First-principles data

Crystal & Symmetry & Functional & Mean atomic volume [Å^3/atom] \\
\hline
Zn$_4$Se$_3$Te & P3m1, #156 & r2SCAN & 24.2 \\